Simulation summary

r2SCAN meta-GGA predicts that Rh₂AuZn₈ (C2/m, no. 12) has a volume per atom of 14.2 Å³/atom.
r2SCAN meta-GGA predicts that ZrAuZn11 (C2/m) has a volume per atom of 15.0 Å³/atom.
r2SCAN meta-GGA gives Pt₃CuBe₂ (P4/mmm, no. 123) a volume per atom of 12.0 Å³/atom.
r2SCAN+rVV10 predicts that Sr₃AsP (P2₁/c, no. 14) has a volume per atom of 31.4 Å³/atom.
r2SCAN meta-GGA predicts that Mg₆GaSn (Amm2, no. 38) has a volume per atom of 21.6 Å³/atom.
r2SCAN+U predicts that Ca₃Fe₂Ga₂O₁₀ (Pc, no. 7) has a volume per atom of 12.4 Å³/atom.
r2SCAN meta-GGA predicts that Mg3Ir4Al7 (C2/m) has a volume per atom of 16.5 Å³/atom.
r2SCAN meta-GGA predicts that LaPd₄Cu (P6̄m2, no. 187) has a volume per atom of 17.9 Å³/atom.
r2SCAN meta-GGA gives HfPd5Al (P4/mmm) a volume per atom of 15.9 Å³/atom.
r2SCAN meta-GGA gives Y8SiSe3S4 (R-3m) a volume per atom of 22.7 Å³/atom.
r2SCAN meta-GGA gives SrGe (Cmcm, no. 63) a volume per atom of 28.9 Å³/atom.
r2SCAN+rVV10 gives Cs₂AlBSe₄ (C2, no. 5) a volume per atom of 31.3 Å³/atom.